{"formula": "amorphous SiO2 with 4.1 OH per nm², carrying the product of O-H* + Ru(cymene)(chd) → O-Ru(cymene)(chd·H)*", "case": "reaction Ru(cymene)(chd·H)* + H2 → RuH(cymene)(chd·H)* + H* (with that H on an atom that held the fragment), 1.45 nm² cell", "xc": "optB88-vdW//r²SCAN+rVV10", "remark": "not checked against measurements; a lower path may exist; one patch of a glass that a learned potential made; the precursor's own reaction is doubtful; the slab has a lower form", "activation barrier (from the adsorbed state) [eV]": 1.13, "transition-state energy (relative to the separated reactants) [eV]": 0.93}
{"formula": "aminated monoclinic HfO2(001), with 3.8 bridging NH2 and 3.8 bridging OH per nm²", "case": "reaction O-H* + MoO2Cl2 → O-MoO2Cl* + HCl at a full inhibitor layer of aniline (bound by aniline + NH2* → C6H6N* + NH3; 3.8 per nm²), less one molecule per cell,, 1.06 nm² cell", "xc": "optB88-vdW//r²SCAN+rVV10", "remark": "not checked against measurements; the slab has a lower form", "reaction energy (from the separated reactants to the separated products) [eV]": -0.69}
{"formula": "bare Ru(0001)", "case": "reaction Ru(acac)3 → C15H20O6Ru* + H* (by C-H scission; Ru(acac)3 = tris(acetylacetonato)ruthenium) at a full inhibitor layer of aniline (bound by aniline → C6H6N* + ½ H2; 1.9 per nm²), 1.57 nm² cell", "xc": "r²SCAN+rVV10", "remark": "not checked against measurements", "reaction energy (from the separated reactants to the adsorbed products) [eV]": -1.56}
{"formula": "W (110), bare", "case": "reaction MoO2(acac)2 → MoO(acac)2* + O* (MoO2(acac)2 = bis(acetylacetonato)dioxomolybdenum) at a full inhibitor layer of acetic acid (bound by AcOH → C2H3O2* + ½ H2; 7.4 per nm²), less one molecule per cell,, surface cell area 1.48 nm², p = 10 Pa", "xc": "transition-state theory on r²SCAN+rVV10", "remark": "not checked against measurements; from a constrained structure, not a true saddle; its electronic state is in doubt; the inhibitors move aside, over an unknown barrier; the product can fall back, so it assumes a further step that takes 1 s; with estimated vibrations", "log10 of the net rate per site in s⁻¹, ignoring competing reactions (150 °C)": -10.2, "log10 of the net rate per site in s⁻¹, ignoring competing reactions (250 °C)": -9.4, "log10 of the net rate per site in s⁻¹, ignoring competing reactions (350 °C)": -9.3}
{"formula": "clean TiN(100) surface", "case": "MoO2Cl2 adsorbed on a full inhibitor layer of acetic acid (bound by AcOH → C2H3O2* + ½ H2; 5.6 per nm²), less one molecule per cell,, 1.78 nm² supercell", "xc": "r²SCAN+rVV10", "shortest distance from the molecule's O to the surface's Ti [Å]": 2.00, "height of the precursor's Mo above the undisturbed layer's top heavy atom [Å]": -1.1, "net Bader charge of the adsorbed molecule [e]": -0.98}
{"formula": "Cu (100), bare", "case": "reaction Ru(EtCp)2 → C14H17Ru* + H* (by C-H scission; Ru(EtCp)2 = bis(ethylcyclopentadienyl)ruthenium) at a full inhibitor layer of (dimethylamino)trimethylsilane (bound by SiMe3(NMe2) → SiC5H14N* + ½ H2; 2.0 per nm²), surface cell area 1.01 nm², p = 10 Pa", "xc": "transition-state theory on r²SCAN+rVV10", "remark": "not checked against measurements; with estimated vibrations", "log10 of the reverse rate constant in s⁻¹ (250 °C)": 7.4, "log10 of the reaction probability per collision (250 °C)": -14.8}
{"formula": "bare Co(0001)", "case": "reaction Hf(NEtMe)4 → Hf(NEtMe)3* + NEtMe* (Hf(NEtMe)4 = tetrakis(ethylmethylamido)hafnium), 1.47 nm² cell, gas at 10 Pa", "xc": "transition-state theory on rev-vdW-DF2//r²SCAN+rVV10", "remark": "this method missed its lab check on sticking probabilities; crowded by its periodic images; from a constrained structure, not a true saddle; with estimated vibrations", "log10 of the net rate per site in s⁻¹, ignoring competing reactions (150 °C)": 4.1, "log10 of the net rate per site in s⁻¹, ignoring competing reactions (250 °C)": 4.1, "log10 of the net rate per site in s⁻¹, ignoring competing reactions (350 °C)": 3.2, "log10 of the net rate per site in s⁻¹, ignoring competing reactions (450 °C)": 0.5}